[r2SCAN+DMFT at 600 K with a fixed double counting, paramagnetic] Rh2VIn [No. 225], double counting: fixed, bands: r2scan, kelvin: 600: band gap of the paramagnetic state from DMFT = 0.0 eV, largest dynamically screened local magnetic moment along a single axis in the paramagnetic phase (DMFT) = 1.01 Bohr magnetons, largest single-axis instantaneous local moment from dynamical mean-field theory = 1.97 Bohr magnetons